DFT results

According to r2SCAN+U, La<sub>2</sub>MgCrO<sub>6</sub> in C2/m has a mean atomic spin moment of chromium including its induced spin density of 2 Bohr magnetons.

According to r2SCAN+U+rVV10, LiFe<sub>2</sub>I<sub>6</sub> in C2/c has a mean atomic spin moment of iron including its induced spin density of 4.5 Bohr magnetons.

According to r2SCAN+U, GeVF<sub>5</sub> in C2/c has a mean atomic spin moment of vanadium including its induced spin density of 2 Bohr magnetons.

According to r2SCAN+U, Sr<sub>2</sub>CuRh<sub>3</sub>O<sub>8</sub> in Cm has a mean atomic spin moment of copper including its induced spin density of 1.2 Bohr magnetons.